Calculated properties

amorphous InGaZnO4 with a low mass density of 4.75 g cm⁻³, O atom (bonded to 1 In, 1 Ga and 2 Zn; 2.98 Å from the defect) at an O vacancy holding one H (charge +1; as H on metal; the missing O was bonded to 1 In, 1 Ga and 2 Zn; nearest metals Zn at 1.7 Å, Zn at 1.9 Å, Ga at 2.2 Å, In at 2.5 Å and Zn at 3.1 Å) by HSE06 on r2SCAN geometries (remark: such values missed their lab check; a learned potential made the glass) → ¹⁷O quadrupole coupling C_Q (eQV_zz/h) 3.11 MHz
methylated amorphous SiO2 with 2.8 × 10¹⁴ Si-CH3/cm² and 1.4 × 10¹⁴ OH/cm² (SiOCH model), reaction O-H* + Ge2H6 → O-GeH3* + GeH4, 1.45 nm² cell by HSE06-D3(BJ)//r2SCAN+rVV10 (remark: not checked against measurements; one patch of a glass that a learned potential made; the slab may have a lower form) → reaction energy from the separated reactants to the adsorbed products -0.50 eV, reaction energy from the separated reactants to the separated products -0.07 eV, byproduct desorption energy, E_des 0.43 eV
a free-standing (101) film of 5 cation layers cut from tetragonal (P42/nmc) HfO2, indexed on a 3.6 × 3.6 × 5.2 Å cell, at +1.5% biaxial strain, bare by LDA on r2SCAN+rVV10 geometries (remark: not checked against measurements) → bulk energy change from the unstrained monoclinic (P21/c) phase to the parent crystal at the slab's strain 137.5 meV per cation
Ru (0001), bare, reaction RuCpEt(CO)2 → C9H9O2Ru* + H* (by C-H scission; RuCpEt(CO)2 = dicarbonyl(cyclopentadienyl)(ethyl)ruthenium) at a full inhibitor layer of (dimethylamino)trimethylsilane (bound by SiMe3(NMe2) → SiC5H14N* + ½ H2; 1.9 per nm²), 1.57 nm² cell by optB88-vdW//r2SCAN+rVV10 (remark: not checked against measurements; the inhibitors move aside, over an unknown barrier) → reaction energy from the separated reactants to the adsorbed products -0.62 eV